We ran r²SCAN on hexagonal CaPtIn (P6̄2m) and found that its reflectance at a wavelength of 450 nm is 43 %, its reflectance at a wavelength of 550 nm is 60 %, its reflectance at a wavelength of 633 nm is 63 % and its reflectance at a wavelength of 650 nm is 65 %.
We ran r²SCAN on orthorhombic CsUIrO₆ (Imma) and found that its maximum integrated spin magnetization within an atomic sphere is 0.43 μB, its average spin splitting in the highest 1 eV of occupied states is 0.035 eV and its average spin splitting within 1 eV above the conduction band minimum is 0.012 eV.